DFT results

HSE06 on r2SCAN geometries gives an O atom (bonded to 2 In and 1 Ga; 2.68 Å from the defect) at an O vacancy holding two H (charge +2; as one H on metal and a hydroxyl; the missing O was bonded to 1 In, 1 Ga and 1 Zn; nearest metals Zn at 1.9 Å, In at 2.1 Å, Ga at 2.7 Å, Zn at 3.4 Å and Zn at 3.4 Å) in low-density amorphous InGaZnO<sub>4</sub> (5.53 g/cm³) (remark: such values missed their lab check; a learned potential made the glass) a ¹⁷O quadrupolar coupling constant C_Q of 5.72 MHz.